Calculated properties

amorphous Si3N4, surface groups: 4.3 NH2/nm² + 4.3 NH/nm², Co(CO)3(NO) adsorbed, 1.16 nm² cell | transition-state theory on optB88-vdW//r²SCAN+rVV10 (remark: not checked against measurements; one patch of a glass that a learned potential made; the reference surface relaxed to a lower form; the slab has a lower form) | Ea(molecular desorption, 250 °C) in the Arrhenius rate law 0.50 eV | log10 of the rate constant for non-dissociative desorption in s⁻¹ at 150 °C 10.9 | log10 of the rate constant for non-dissociative desorption in s⁻¹ at 250 °C 12.0 | log10 of the rate constant for non-dissociative desorption in s⁻¹ at 350 °C 12.8
interstitial H in amorphous In-Ga-Zn oxide (In:Ga:Zn = 2:1:3), 162-atom sample no. 7 | DFT (r2SCAN) (remark: a learned potential made the glass; not checked against measurements) | site-averaged energy over all O sites above the lowest-energy form found, q = +1 0.74 eV | σE over all O sites, q = +1 0.35 eV
the gas-phase dissociative ionization e⁻ + Ti(C5Me5)(OMe) → Ti(OMe)⁺ + C5Me5 + 2 e⁻ | B2GP-PLYP-D3(BJ)//ωB97X-D3(BJ) (remark: not checked against measurements) | thermochemical onset at 0 K 10.55 eV
the first transition state in the aqueous cleavage of the Si-Cl bond of Si(OH)3-Cl by HF2⁻, 3 further explicit waters, etchant at 1 mol/L, associative path; at this point: Si-F forms and H transfer | ωB97M-V/SMD//B3LYP-D4 | Wiberg index of the scissile Si–Cl bond to the leaving group 0.68 | IAO partial charge of the central Si 1.77 e | leaving Cl atom charge (IAO) -0.50 e | Wiberg bond index of the forming Si–F bond 0.24
gaseous B(CF3)Cl2, name: dichloro(trifluoromethyl)borane | ωB97M-V//ωB97X-D3(BJ) | Cl 3p character of the orbital vacated on vertical ionization 59 % | F 2p character of the orbital vacated on vertical ionization 20 % | C 2p character of the orbital vacated on vertical ionization 10 % | C 2s character of the orbital vacated on vertical ionization 4 % | rms radius of the hole orbital for vertical ionization 2.0 angstrom
the gas-phase dissociative ionization e⁻ + IrMe(CO) → IrMe + CO⁺ + 2 e⁻ | PBE0-D3(BJ)//ωB97X-D3(BJ) (remark: not checked against measurements; includes a large, rough spin-orbit shift) | thermochemical onset at 0 K 16.41 eV
(31-40) 180° domain wall in wurtzite ZnSe, an IDB* with a kink every 3½ cells, whose step moves those kinks, at +3% biaxial strain across the polar axis | LDA on r²SCAN+rVV10 geometries (remark: not checked against measurements) | domain wall energy per unit area 131.7 mJ/m² | domain-wall migration barrier per unit area 56.1 mJ/m²
gaseous ZrCl2(OH)2⁺, doublet, cation of: dichlorodihydroxozirconium | ωB97X-D3(BJ) | energy of zero-point vibrations 0.773 eV | harmonic wavenumber of the lowest-frequency vibration 81 cm⁻¹ | highest harmonic vibrational frequency 3902 cm⁻¹